First-principles data

crystal; space group; functional; resistivity–mean free path product along the worst axis [×10⁻¹⁶ Ω m²]
triclinic Ir4PdB4; P-1, No. 2; r²SCAN; 31.7
tetragonal Pd6SnTe2; I4mm, No. 107; r²SCAN; 71.5
orthorhombic Pt5ZnAl2; Cmmm, No. 65; r²SCAN; 37.5
tetragonal Sc2WIr5B2; P4/mbm, No. 127; r²SCAN; 41.7
orthorhombic Ti3MoPd; Cmcm, No. 63; r²SCAN; 36.4
orthorhombic Ca2Cu5Si3; Ibam, No. 72; r²SCAN; 24.2
Ni8In2Bi; P4/mmm; r²SCAN; 33.6
La3InSn4; Fmm2; r²SCAN; 104